Calculated properties

We ran r²SCAN+rVV10 on the reaction Cl* + H* → HCl (ligand's removal by adsorbed hydrogen; following HCl → Cl* + H*) on bare Al(111) (1.10 nm² cell) (remark: not checked against measurements) and found that its reaction energy (to the separated products) is 1.16 eV, its reaction energy (to the adsorbed products, before desorption) is 0.99 eV and its desorption energy of the gaseous product is 0.17 eV.

We ran LAK on r²SCAN geometries on 3C-SiC (F-43m) with V on 1.56% of the Si sites (7.6×10²⁰ cm⁻³) (periodic array of neutral dopants, at the undoped r2SCAN lattice, site symmetry -42m, no spin-orbit coupling) (remark: not checked against measurements; another form is close in energy, and other methods may prefer it) and found that its magnetic moment per dopant is 1 μB, its magnetic moment on V is 0.99 μB and its magnetic moment on V's neighbors is -0.09 μB.

We ran r²SCAN+rVV10 on the band of the Mo-Cl stretch of Cl bonded to Mo (mixed with the Hf-O stretch of O bonded to Hf and Mo; Hf-O stretch of OH bonded to two Hf; 2 modes per cell) at the reacting site after the step O-H* + MoO2Cl2 → O-MoO2Cl* + HCl on hydroxylated (-111) face of monoclinic-phase HfO2 with singly coordinated OH at 2.3 nm⁻² and bridging OH at 2.3 nm⁻² (in-plane cell area of 1.3 nm²) (remark: the product may have lower forms; less sure, as it couples to atoms that were held) and found that its share of the named motion in the band is 43 %.

We ran rev-vdW-DF2 on the reaction TiF2* → TiF* + F* on Al-terminated γ-TiAl(110) precovered with 17.5 Al per nm² (in-plane cell area 1.37 nm²) (remark: this method puts whole depositions too far uphill) and found that its reaction energy (each species adsorbed separately) is 0.09 eV.

When an extra Zr atom in amorphous Ta40W35Si25 (relaxed from the largest voids, mean over sites) is calculated with PBEsol on r²SCAN geometries (remark: not checked against measurements; a learned potential made the glass; the glass settled further at some sites), the solution energy (against bulk Zr) is 1.20 eV.

When a single interstitial Zn atom in a-MgSiO3 (net charge +2, mean of the cells) is calculated with r2SCAN (remark: a learned potential made the glass), the Bader charge of Zn (at the transition state of migration) is 1.33 e, the net spin moment (at the transition state of migration) is 0.0 μB, the distance from Zn to its nearest atom (at the transition state of migration) is 1.85 Å and the strain energy of the glass (at the transition state of migration) is 3.70 eV.

When an Al dopant on a Si site in zirconium silicate (I41/amd, no. 141) (charge +1, spin 1, about C2 symmetry, nucleus: Si with 4 O at 1.62 to 1.63 Å, 3.28 Å from the atom with the most spin, mean of 2 alike) is calculated with DD-PBE0 on HSE06 geometries (remark: a lower, rearranged state exists; the isotropic part lacks core polarization), the isotropic ²⁹Si hyperfine coupling a is 1.66 MHz and the axial ²⁹Si hyperfine coupling b (A∥ = a + 2b) is -0.21 MHz.

We ran harmonic transition-state theory on optB88-vdW//rev-vdW-DF2 on the reaction Ru(EtCp)2* + H* → Ru(EtCp)* + EtCpH* on Al/Ru-terminated RuAl(110) (EtCpH: 1-ethylcyclopentadiene) (remark: the same calculation in rev-vdW-DF2 missed its lab check on barriers; the path may rise further; only an estimate, as no saddle converged) and found that its log10 of the forward rate constant in s⁻¹ (200 °C, per site at unit coverages) is -7.0, its log10 of the forward rate constant in s⁻¹ (300 °C, per site at unit coverages) is -3.4, its log10 of the forward rate constant in s⁻¹ (400 °C, per site at unit coverages) is -0.9 and its log10 of the backward rate constant in s⁻¹ (300 °C, per site at unit coverages) is -14.6.

We ran PBE0-D3(BJ)/SMD//B3LYP-D4 on the reaction of Si(NH2)(OH)2-NHSiH3 (Si3N4 cluster model) with two HF in water to break the Si–N bond (extra explicit H2O: 3, etchant: 1 mol/L, preassociated, mechanism: associative) (remark: this method missed its lab check) and found that its Gibbs energy of the reactant complex relative to the separated reactants (25 °C) is -16.6 kJ/mol, its Gibbs energy of the first transition state relative to the separated reactants (Si-F forms and H transfer, 25 °C) is 11.7 kJ/mol, its Gibbs energy of the first intermediate relative to the separated reactants (adduct, 25 °C) is -37.9 kJ/mol, its Gibbs energy of the second transition state relative to the separated reactants (2 H transfers, 25 °C) is -16.9 kJ/mol, its Gibbs energy of the second intermediate relative to the separated reactants (adduct, 25 °C) is -50.6 kJ/mol and its Gibbs energy of the product complex relative to the separated reactants (25 °C) is -86.4 kJ/mol.

We ran r²SCAN on HSE06 geometries on interstitial Mn in zinc-blende SiGe (F-43m) (an ordered alloy, charge +2, spin 5/2, about Td symmetry, nucleus: Ge with 4 Si at 2.40 Å, 4.91 Å from the atom with the most spin, mean of 4 alike) (remark: the isotropic part lacks core polarization) and found that its isotropic ⁷³Ge hyperfine coupling a is -0.89 MHz and its axial ⁷³Ge hyperfine coupling b (A∥ = a + 2b) is -0.35 MHz.

When zinc sulfide (P63mc, no. 186) (wurtzite) is calculated with RPBE, the lattice constant a is 3.896 Å and the lattice constant c is 6.382 Å.

We ran rev-vdW-DF2 on the band of the O-H stretch of OH bonded to Hf and two Zr (one mode per cell) at the reacting site before the step O-H* + O-HfCl3* → (O)2HfCl2* + HCl (earlier: HfCl4 binds at O-H and loses Cl as HCl) on hydroxylated monoclinic ZrO2(-111), with 4.5 bridging OH per nm² (1.3 nm² cell) (remark: not checked against measurements) and found that its infrared intensity (per cell, field normal to the surface) is 8.4 km/mol.

We ran rev-vdW-DF2 on the band of the bend of NH bonded to two Si (mixed with the antisymmetric Si-N stretch of NH bonded to two Si; 5 modes per cell) at the reacting site after the step N-H* + HfCl4 → N-HfCl3* + HCl on β-Si3N4(10-10) with 4.5 NH2/nm² and 4.5 NH/nm² (in-plane cell area of 1.3 nm²) (remark: not checked against measurements; the product may have lower forms) and found that its infrared intensity (per cell, field normal to the surface) is 3.0 km/mol.

We ran PBEsol on C diffusion along the coincidence interface of Mo(110) with Ti-terminated TiN(111) (matched at 14:13 surface cells, rotated by 0.8°, TiN strained by 0.2% and -2.7%) (remark: the same calculation in r2SCAN missed its lab check; an idealized interface) and found that its energy of the substitutional C above the most stable state of C there is 2.87 eV and its energy of the interstitial C above the most stable state of C there is 0.00 eV.

We ran ωB97M-V/C-PCM//B3LYP-D4 with no outer waters on the reaction [Bi(C3H4N2)(H2O)7]³⁺ + C3H4N2 ⇌ [Bi(C3H4N2)2(H2O)6]³⁺ + H2O in aqueous solution (ligand, in any protonation state: imidazole) (remark: the same calculation in ωB97M-V/SMD missed its lab check) and found that its log10 of the binding constant at 25 °C is 5.3.

When a pair made of a Ga dopant on a Si site and a Zr dopant on a Si site in α-quartz silica (charge 0, spin 1/2, about C1 symmetry, nucleus: Si with 4 O at 1.60 to 1.62 Å, 4.18 Å from the atom with the most spin) is calculated with r²SCAN on HSE06 geometries (remark: HSE06, which gave the structure, may spread the hole too far; the isotropic part lacks core polarization), the isotropic ²⁹Si hyperfine coupling a is -0.07 MHz and the axial ²⁹Si hyperfine coupling b (A∥ = a + 2b) is -0.21 MHz.

When the gas-phase dissociative electron attachment e⁻ + CrOCl4 → CrCl4 + O⁻ is calculated with CCSD(T)//ωB97X-D3(BJ) (remark: not checked against measurements; some of this molecule's thresholds have a large triples correction), the thermochemical threshold energy at 0 K is 0.94 eV.

When hydrogen transfer from adsorbed CH3CHCHC to the Si-terminated (10-11) surface of hexagonal MoSi2 to form adsorbed CH2CHCHC is calculated with RPBE//rev-vdW-DF2, the activation barrier from the adsorbed reactant is 1.30 eV.

When the reaction HfCp2Cl2* + H* → HfCpCl2* + CpH* on Hf/N-terminated HfN(100) is calculated with rev-vdW-DF2 (remark: this method missed its lab check; a lower minimum lies just before the saddle; only an estimate, as no saddle converged), the activation barrier from the separately adsorbed reactants is 0.89 eV.

We ran r²SCAN+rVV10 on the reaction Sn-O + CH3OH → Sn-OCH3 + H-O of one molecule with one Sn-O bond in amorphous SnO2 (at one 1.92 Å bond picked for a low transition state, with the attacked Sn bonded to 6 O, and the leaving O to 2 Sn at an angle of 140° to the bond) (remark: not checked against measurements; a learned potential made the glass; other bonds change too; the search is unsure in glasses with a metal) and found that its energy of the molecule beside the bond before it reacts (relative to the free gas and the empty glass) is 0.44 eV.

We ran r2SCAN on a pair made of an Au substitutional and a Ge substitutional in silicon-I (M_tot = 3 μ_B at q = 0, M_tot = 2 μ_B at q = -1, metastable state at q = -1) (remark: the spin is unsure; the pair isn't bound at some charges; this method missed its lab check) and found that its transition level above valence band (0/-1) is 0.57 eV and its transition level below conduction band (0/-1) is 0.21 eV.

We ran PBEsol on a single Ir atom adsorbed on Hf(0001) (remark: the same calculation in r2SCAN+rVV10 missed its lab check on barriers) and found that its hopping diffusion barrier in the easiest direction is 0.410 eV.

When Cl on O's site in amorphous In-Ga-Zn oxide (In:Ga:Zn = 1:3:2) is calculated with HSE06 (remark: a learned potential made the glass; not checked against measurements), the standard deviation over sites of the Fermi level, counted upwards from the conduction band minimum, at which the ion takes two electrons and parts into a neutral O vacancy and a distant ion (charge +1) is 0.26 eV.

We ran r2SCAN on an O atom (bonded to 1 In, 1 Ga and 1 Zn; 2.69 Å from the defect) at an O vacancy holding one H (charge -1; as H on metal; the missing O was bonded to 2 In and 1 Zn; nearest metals In at 1.8 Å, In at 1.9 Å, Zn at 2.2 Å, Ga at 2.8 Å and Ga at 3.0 Å) in amorphous InGaZnO4 (a-InGaZnO4) (remark: such values missed their lab check; a learned potential made the glass; the structure isn't a minimum in HSE06; it may ionize in a larger cell; metals trap two of the electrons, and in HSE06 such forms are almost never as stable as charge +1) and found that its quadrupole coupling C_Q of ¹⁷O is 3.87 MHz and its field-gradient asymmetry η is 0.35.

We ran LAK on r²SCAN geometries on an O atom (bonded to 1 Ga and 2 Zn; 3.24 Å from the defect) at an O vacancy holding one H (charge -1; as H on metal; the missing O was bonded to 4 Zn; nearest metals Zn at 1.6 Å, Zn at 1.7 Å, Zn at 1.7 Å, Zn at 2.2 Å and Zn at 3.5 Å) in a-Ga-Zn-O (cation ratio Ga:Zn = 1:5) (remark: such values missed their lab check; a learned potential made the glass; metals trap two of the electrons, and in HSE06 such forms are almost never as stable as charge +1) and found that its quadrupole coupling C_Q of ¹⁷O is 4.33 MHz.

We ran ωB97M-V/SMD//B3LYP-D4 with no outer waters on the aqueous conversion of [Pd(C2HO4)(H2O)3]⁺ (square planar, singlet, ligand bound by 1 carboxyl O, protonated at carboxyl O) to [Pd(C2HO4)(H2O)2]⁺ (square planar, singlet, ligand bound by 2 carboxyl O, protonated at carboxyl O) (balanced by liquid water; ligand, in any protonation state: oxalate) (remark: not checked against measurements) and found that its standard Gibbs energy change at 25 °C is 5.0 kJ/mol.

When an In atom (with a share of the trapped electrons; neighbours O at 2.12, 2.19, 2.26, 2.36 and 2.52 Å; nearest metal In at 3.26 Å; 2.86 Å from the defect) at interstitial H (charge -1; as a hydroxyl; nearest metals In at 2.5 Å, In at 2.7 Å, In at 2.9 Å, In at 2.9 Å and In at 3.1 Å) in amorphous In2O3 is calculated with HSE06 on r²SCAN geometries (remark: such values missed their lab check, which had only other elements; a learned potential made the glass; the structure isn't a minimum in HSE06; it may ionize in a larger cell; metals trap two of the electrons, and in HSE06 such forms are almost never as stable as charge +1), the quadrupole coupling C_Q of ¹¹⁵In is -199 MHz and the field-gradient asymmetry η is 0.19.

When Au on Ga's site in beta-Ga2O3 (C2/m) (on the Ga site with 6 O neighbours at a mean 2.00 Å, net spin 1 μB at charge -1 and 0 μB at charge -2) is calculated with HSE06 (remark: it has rearranged away from the named sites; a lower electronic state was found; one vibration describes it poorly; such values missed their lab check), the Huang Rhys factor (charge -1, from the geometry of charge -2) is 110, the effective phonon energy (charge -1, along the -1/-2 configuration coordinate) is 12 meV, the Huang Rhys factor (charge -2, from the geometry of charge -1) is 130 and the effective phonon energy (charge -2, along the -1/-2 configuration coordinate) is 13 meV.

When the reaction H2* → 2 H* on Si-terminated PtSi(011) (axes b < a < c) precovered with 12.7 Pt per nm² (in-plane cell area 1.58 nm²) is calculated with RPBE//rev-vdW-DF2 (remark: the surface itself rearranges; the layer rearranges into a lower form than its reference; it may split as it lands; the layer has a lower arrangement that the search missed; counts from the reactant's rearranged layer; the layer is metastable), the activation barrier from the adsorbed reactant is 0.03 eV.

We ran transition-state theory on r²SCAN+rVV10 on the reaction Si-Si + H2S → Si-SH + H-Si of one molecule with one Si-Si bond in Si40C44H60 model of a-SiC:H at 42 at% H (one 2.4 Å bond screened for low saddle-point energy, nearest neighbours 3 C plus 1 Si for the attacked Si and 3 C plus 1 Si for the leaving Si, whose remaining bonds lie 96°, 101° and 118° from this one) (remark: not checked against measurements; the glass is a bond-switching model; other bonds change too; no tunnelling or back reaction) and found that its log10 of the prefactor in s⁻¹ (including the zero-point term, 900 °C) is 12.6.

We ran DD-RSH-CAM on an Er dopant on an Al site in zinc-blende aluminum phosphide (remark: this charge state isn't settled) and found that its distance from the Er atom to its nearest neighbour, P (charge +2) is 2.71 Å, its displacement of the Er atom from the lattice site (charge +2) is 0.88 Å, its distance from the Er atom to its nearest neighbour, P (charge +1) is 2.64 Å, its displacement of the Er atom from the lattice site (charge +1) is 0.52 Å, its distance from the Er atom to its nearest neighbour, P (charge 0) is 2.60 Å and its displacement of the Er atom from the lattice site (charge 0) is 0.13 Å.

When the Sn-O bond-breaking step in wet etching of a tin-oxo resist by aqueous HF (cluster model Sn(CH3)(OH)2-OSn(OH)2CH3) (extra explicit waters: 3, etchant: 1 M, path: new group binds to the metal first) is calculated with ωB97M-V/C-PCM//B3LYP-D4 (remark: this method missed its lab check; includes the metal's uptake of water; the metal may hold too few waters; forms with a further bridge, which can be much lower, were left out), the Gibbs energy of the reactant complex relative to the separated reactants (25 °C) is -25.3 kJ/mol, the Gibbs energy of the first transition state relative to the separated reactants (Sn-F forms, 25 °C) is -13.2 kJ/mol, the Gibbs energy of the intermediate relative to the separated reactants (with the bond whole and a new group other than water on the metal, 25 °C) is -60.7 kJ/mol, the Gibbs energy of the second transition state relative to the separated reactants (Sn-O breaks, 25 °C) is -33.1 kJ/mol and the Gibbs energy of the product complex relative to the separated reactants (25 °C) is -42.0 kJ/mol.